| Compound | Symmetry | Case | Method | Remark | Result |
|---|---|---|---|---|---|
| A15 trichromium silicide | - | vanadium-on-Cr substitution, 1 in 24 | GGA-PBEsol | - | substitution energy -0.4 eV |
| Hf2TiS3Se3 | No. 156 | P(S) defect (site 2 of 3), 16.7% P | PBE+D3(BJ) | doubtful | total spin magnetic moment of the cell 0.101 μB; max. atomic spin moment ms 0.039 μB |